Computed values

1. hexagonal SrPt3Si2 in P6/mmm, No. 191: GGA-PBEsol volume per atom 17.4 Å^3/atom